Simulation summary

formula, space group, case, theory, remark, result
silicon dangling bond with two O back-bonds and one Si back-bond near the SiO2/Si(110) interface, -, "1.4 Å into the amorphous SiO2 from interface 1, total charge 0, reaction: Si• + NH3 → Si-NH2 + H", r2SCAN+rVV10, "one path at one site in one model; the released atom ends up bonded, not free; an end point may not be fully relaxed; not checked against measurements", initial-state energy relative to the isolated neutral dangling bond and gas-phase NH3 -0.03 eV
"bare Ru(0001) versus methylated amorphous SiO2 (a model of SiOCH), with 2.8 Si-CH3 and 1.4 OH per nm²", -, "initial uptake of (2,4-dimethylpentadienyl)(ethylcyclopentadienyl)ruthenium after the inhibitor (dimethylamino)trimethylsilane (100 Pa; a full layer wherever it stays), precursor at 10 Pa", transition-state theory on optB88-vdW//r2SCAN+rVV10 (no better than guessing on published processes), "r2SCAN+rVV10 missed its lab check on sticking probabilities; first steps on ideal surfaces, not a film's selectivity; one patch of a glass that a learned potential made; the slab may have a lower form; this approach missed its lab check on selectivity; uptake on Ru(0001) may be too high; uptake on SiOCH is rough", log10 of the ratio of the uptake rate on Ru(0001) to that on SiOCH at 150 °C 8.6; log10 of the ratio of the uptake rate on Ru(0001) to that on SiOCH at 250 °C 6.2; log10 of the ratio of the uptake rate on Ru(0001) to that on SiOCH at 350 °C 4.9
m-ZrO2, -, "vanadium replacing Zr, charge +1, atom: Zr with 7 O at 2.04 to 2.34 Å, 3.9 Å from the defect", r2SCAN ΔSCF, "such values missed their lab check, which had only other elements", "ΔEB(Zr 3d) relative to the perfect crystal 0.39 eV; initial-state component of the zirconium 3d XPS chemical shift, referenced to the defect-free host 0.41 eV; screening contribution to the Zr 3d binding-energy shift with respect to the pristine crystal -0.02 eV"
free-standing (010) slab of monoclinic (P21/c) HfO2 with 6 cation layers, -, with 2 × (O replaced by 2 F) on each face per 26 Å² cell, HSE06 on r2SCAN+rVV10 geometries, not checked against measurements; the k-mesh can miss a band edge, "electron affinity from the bulk CBM, averaged over both surfaces 4.28 eV"
reaction AlH(CH3)2(g) + SiH3N(CH3)2(g) → AlH(N(CH3)2)(CH3)(g) + SiH3CH3(g), -, -, ωB97X-D3(BJ), -, molar reaction entropy ΔrS at T = 298 K and p = 1 bar -26.3 J/(mol K); vibrational zero-point term in ΔrH 4.1 kJ/mol
Ti_5 on single-layer WS2, -, "lowest form found, unreacted with the surface", rev-vdW-DF2, the same calculation in r2SCAN+rVV10 missed its lab check; rests on an intact structure that is metastable against reacting with the surface, "average adatom–adatom binding energy per atom of the cluster, isolated-adatom reference (positive = attractive) 1.58 eV; binding energy of one atom to the rest of the adsorbed cluster, relative to an isolated adatom (positive if bound) 1.97 eV; formation energy per atom relative to the bulk metal 1.65 eV; average energy per atom needed to remove all atoms of the cluster from the surface to vacuum as free atoms 3.74 eV; ΔE of fission into supported clusters of size 3 and 2 1.58 eV"
metal-to-metal interface of bcc W(110) with an interfacial H dose of 3.5 × 10¹⁴ at/cm², -, "listed from the bottom up, close-packed rows parallel", PBEsol + Landauer transport, the same calculation in r2SCAN missed its lab check on sharp joins of pure metals; an idealized interface, area-normalized resistance 0.180 fΩ m²; mean electron reflectivity 13.8 %; conductance per area from the Landauer formula 0.7670 ×10¹⁵ S/m²
CoSi2, Fm-3m, "fluorite-type structure, in shear on (111) along [-1-12], other stresses relaxed", DFT-r2SCAN, -, strain perpendicular to the slip plane at a shear strain of 1.4% 0.0 %; strain perpendicular to the slip plane at a shear strain of 3.5% -0.1 %; strain perpendicular to the slip plane at a shear strain of 7% -0.4 %; strain perpendicular to the slip plane at a shear strain of 10.5% -0.9 %